## Rh in Fm-3m, unsupported (111) film with a thickness of 0.66 nm, made, 3 atomic layers, with 8 N atoms/nm² adsorbed in an ordered layer on the top face
RPBE on rescaled r²SCAN geometries results
remark: this method missed its lab check on elements' work functions
work function Φ averaged over both faces: 5.39 eV

## zinc-blende SiC (3C, F-43m) with 6.25% Te substitution on the Si sublattice (3.0×10²¹ dopants/cm³), periodic array of neutral dopants, at the undoped r2SCAN lattice, no spin-orbit coupling
r²SCAN results
remark: not checked against measurements
host-core-aligned shift of the valence band maximum (VBM) with doping: -0.210 eV
remaining spectral weight at the top of the valence band: 97 %
projection of the VBM state onto Te: 1.7 %
EC(doped) − EC(undoped) with the host cores aligned: -0.349 eV
conduction-band-edge spectral weight after doping: 97 %
Te-projected weight of the conduction-band edge: 18 %